Formula & Symmetry & System & measured & Method & Remark & Electron effective mass m* [m_e] \\
\hline
ScInGa2O6 & R3 & +1.5% biaxial strain in the (0001) plane & - & PBEsol & - & 0.28 \\
BaSrTi$_2$O$_6$ & Pmm2, no. 25 & uniaxially strained by +2.4% along [001] & - & LDA & - & 0.69 \\
Y2SnSiO7 & Cm & - & - & PBEsol & - & 0.51 \\
Sc$_3$InN$_4$ & C2/m, no. 12 & - & - & revTPSS & - & 0.36 \\
Sr$_2$TiSnO$_6$ & P4/m, no. 83 & - & - & PBE & - & 0.44 \\
TiCoCl$_6$ & R3, no. 146 & - & - & rVV10 & doubtful & 4.98 \\
BiAlO$_3$ & R3m, no. 160 & P = 2.5 GPa & - & PBEsol & - & 0.29 \\
YSc$_2$In$_2$N$_5$ & R3m, no. 160 & +3% equibiaxial strain in (0001) & - & WC & - & 0.59 \\
BiSbTe$_3$ & - & 2D form & - & PBEsol & - & 0.09 \\
BN & P$\bar{6}$m2, no. 187 & (0001)-plane biaxial strain: +3%, cell clamped out of plane & - & rev-vdW-DF2 & doubtful: the k-points may have missed a band edge, or a crossing of bands & 0.83 \\
Cd$_4$S$_3$Se & Pm, no. 6 & - & - & r2SCAN & - & 0.14 \\
ilmenite-type MgSnO3 & R-3 & -1.5% biaxial strain in the (0001) plane, other dimensions held & - & PBEsol & - & 0.30 \\
La$_4$N$_2$Se$_3$ & Pnnm, no. 58 & - & - & PBE & - & 1.06 \\
W$_2$Se$_3$Te & - & 2D form, +3.2% in-plane biaxial strain & - & RPBE & - & 0.31 \\
GeSn$_2$SiO$_8$ & C2/m, no. 12 & - & - & PBE & - & 0.21 \\
In$_2$GaAlS$_6$ & R3, no. 146 & - & - & PBE & - & 0.11 \\
AlPb$_2$TaO$_6$ & Pmm2, no. 25 & in the unit cell of ScPb$_2$TaO$_6$ & - & PBE & doubtful & 0.41 \\
Tl$_3$As$_5$O$_9$ & P31m, no. 157 & - & - & mBJ & doubtful & 0.61 \\
CsCl-type RbCl & - & -1% equibiaxial strain in (110) & unstrained RbCl (phase not stated): electron mass 1.03 m_e (polaron mass, at 5 K or lower, cyclotron resonance) & PBEsol+SOC & - & 0.36 \\
WMo$_3$S$_6$Se$_2$ & Pmm2, no. 25 & - & - & GFN1-xTB (tight binding) & doubtful: it relaxed to a cell whose proportions differ from the given one's by over 8% & 0.78 \\
NaLiSi$_2$ & C2/c, no. 15 & - & - & PBE & doubtful & 0.60 \\
Ba$_4$AlGa$_3$Si$_4$H$_4$ & P3m1, no. 156 & - & - & PBE & - & 0.30 \\
MgSnS2 & P4/nmm & at 2 GPa & - & GLLB-SC & - & 0.73 \\
Pb$_2$HfTiO$_6$ & Fm$\bar{3}$m, no. 225 & uniaxial [110] strain of +2.4%, laterally clamped & - & PBEsol & doubtful & 0.26 \\